{"compound": "CuPtCl6", "space_group": "C2/m", "method": "r²SCAN+rVV10", "m_e* [mₑ]": 19.00}
{"compound": "C12H6F2N2O4Zn", "space_group": "Fdd2", "method": "r²SCAN with spin–orbit coupling", "spin splitting of the valence band [meV]": 0.00, "SOC-induced conduction-band spin splitting [meV]": 0.00}
{"compound": "Ca2MnSb2", "space_group": "Cmc21", "method": "r²SCAN+rVV10", "pressure derivative of the band gap [meV/GPa]": -131, "theoretical derivative of the band gap with respect to ln V [eV]": 4.68, "theoretical hydrostatic deformation potential of the lowest direct gap (dE/d ln V) [eV]": 3.91, "volume dependence of the magnetic moment, ∂ln m/∂ln V": 0.14, "hydrostatic bulk modulus [GPa]": 35.6}
{"compound": "Y3Ag2Sn4", "space_group": "C2/m", "method": "r2SCAN meta-GGA", "cell volume per atom [Å³ per atom]": 24.9}
{"compound": "LaNi2Pt3", "space_group": "P6/mmm", "method": "r2SCAN meta-GGA", "abs(m_spin) on Ni (SOC) [Bohr magnetons]": 0.00}
{"compound": "Ti5Bi", "space_group": "P-62m", "method": "r2SCAN meta-GGA", "nearest-neighbour Ti–Ti distance [Å]": 2.87, "closest Ti–Bi contact distance [Å]": 2.94}
{"compound": "Hf3Zr3RhBi2", "space_group": "P-62m", "method": "r2SCAN meta-GGA", "imaginary part of the interband dielectric function at 3 eV": 13, "imaginary part of the interband dielectric function at 5 eV": 12}
{"compound": "SrAu6In4", "space_group": "P-6", "method": "r2SCAN meta-GGA", "strontium electric field gradient (V_zz) [×10²¹ V/m²]": 0.89, "η of the EFG at Sr": 0.00, "absolute value of the nuclear quadrupole coupling constant of strontium [MHz]": 6.53, "highest ν_NQR(Sr) [MHz]": 1.09}
{"compound": "Y5AuSe4", "space_group": "I4/m", "method": "r2SCAN meta-GGA", "compression modulus [GPa]": 75}
{"compound": "Hf2ZrCo", "space_group": "P4/mmm", "method": "r2SCAN meta-GGA", "number of 5d electrons per hafnium atom in filled states": 3.1, "Hf 5d-band center vs. E_F (occupied states) [eV]": -1.89, "number of 4d electrons per zirconium atom in filled states": 3.2, "Zr 4d-band center vs. E_F (occupied states) [eV]": -1.28, "number of 3d electrons per cobalt atom in filled states": 7.8, "Co 3d-band center vs. E_F (occupied states) [eV]": -2.41}
{"compound": "YPt3Al5", "space_group": "Pnma", "method": "r2SCAN meta-GGA", "number of 4d electrons per yttrium atom in filled states": 2.0, "Y 4d-band center vs. E_F (occupied states) [eV]": -2.66, "number of 5d electrons per platinum atom in filled states": 9.0, "Pt 5d-band center vs. E_F (occupied states) [eV]": -4.35, "number of 3p electrons per aluminum atom in filled states": 2.2, "Al 3p-band center vs. E_F (occupied states) [eV]": -4.09}
{"compound": "ThRu3B2", "space_group": "P6/mmm", "method": "r2SCAN meta-GGA", "λ at the reflectance dip [nm]": 450, "reflectivity at the bottom of the spectral dip [%]": 45}